Simulation summary

1. ordered In₀.₇₅Al₀.₂₅Sb (P-43m): PBEsol (remark: without LO-TO splitting) highest optical phonon frequency at Γ 290 cm^-1
2. orthorhombic antimony triselenide, -3% isotropic strain within the (010) plane: HSE06+D3 calculated minimum direct band gap 1.312 eV, average in-plane normal stress (+ tensile, − compressive) -1.386 GPa; vs experimental value: unstrained Sb2Se3 (orthorhombic, Pnma): smallest direct gap 1.17 eV (298 K)